Computed values

compound, symmetry, case, theory, remark, result, experimental value
monoclinic ReW₂S₄Se₂, "Cm, #8", -, DFT (LDA), doubtful: it includes the strain energy of another functional's geometry, heat of formation -0.7 eV per atom, -
monoclinic SnPb₄SSe₄(100) slab, "C2/m, #12", 12.3 Å thick film, r²SCAN+SOC, -, ionization potential 4.8 eV, -
NiAuSnBi, P3m1, "(11-20) surface, 4.2 Å film", hybrid DFT (HSE06), doubtful, WF 4.2 eV, -
hexagonal Sn₂IrLa₆(10-10) slab, "P-62m, #189", 22.0 Å thick film, HISS, -, calculated E_g 0.0 eV, -
cubic Cu₃CrSe₄, "P-43m, #215", -, DFT-PBEsol, -, density of states N(E) averaged over approximately E_F ± 0.4 eV 0.332 states/eV per atom; spin polarisation near the Fermi level 92.30 %; largest on-site spin moment 1.251 μB, -
tetragonal InZnZr₂, "P4/mmm, #123", -, DFT-PBEsol, -, K_0 107 GPa, -
tetragonal Ni₂RuW, "P4/mmm, #123", "ruthenium-site platinum, substituted fraction x = 1/8", hybrid DFT (HSE06), -, density of states N(E) averaged over approximately E_F ± 0.4 eV 0.562 states/eV per atom, -
monoclinic Ni₂Co₇Ir, "C2/m, #12", -, PBEsol+DMFT, -, highest long-lived on-site d-electron moment in the paramagnetic (PM) phase 0.805 μB; maximum short-time (τ = 0) d-shell moment 1.631 μB; effective mass enhancement 2.105, -
Si4C, I41/amd, -, BEEF-vdW, doubtful: it includes the strain energy of another functional's geometry, heat of formation 0.2 eV per atom, -
YMn2PN, Cmcm, "(100) surface, 5.4 Å film", hybrid DFT (HSE06), -, calculated E_g 0.0 eV, -
orthorhombic SnGe₇Se₇Te, "Pmm2, #25", "neutral vacant selenium site (site 4 of 5), 32-atom cell, chemical potentials of the pure elements", DFT (LDA), doubtful: it includes the strain energy of another functional's geometry, energy of formation 2.3 eV, -
tetragonal Au₄LaBa(100) slab, "I-4m2, #119", 4.2 Å thick film, HISS, doubtful: it includes the strain energy of another functional's geometry, surface energy per unit area 0.7 J m⁻², -
orthorhombic Al₃Ta₂, "Fdd2, #43", -, DFT-PBEsol, -, heat of formation -0.2 eV per atom, "Al3Ta2 (phase not stated): formation enthalpy -94.6 kJ/mol (298 K, Knudsen effusion mass spectrometry)"
WAlO4, Cmmm, -, hybrid DFT (HSE06), doubtful: it includes the strain energy of another functional's geometry, heat of formation -2.5 eV per atom, -
monoclinic Mo₄S₇Te, "Cm, #8", "neutral tellurium antisite on the sulfur site (site 5 of 7), 24-atom cell, chemical potentials of the pure elements", DFT (LDA), doubtful: it includes the strain energy of another functional's geometry, energy of formation 1.3 eV, -
IrAlF6, R-3, "neutral F vacancy, 32-atom cell, from the pure elements", DFT (LDA), doubtful: it includes the strain energy of another functional's geometry, energy of formation 5.6 eV, -